SrPbZrSnO6 [I-4] / HSE06 hybrid DFT / calculated band gap 4.53 eV
ordered Ge$_{0.25}$Si$_{0.75}$O$_2$ [P3, #143], under biaxial strain of +2.4% in the (0001) plane / PET-OMAD-S (machine-learned potential) / E$_{strained}$ − E$_{unstrained}$ 3.473 meV/atom / mean in-plane normal stress in the tension-positive convention 1.354 GPa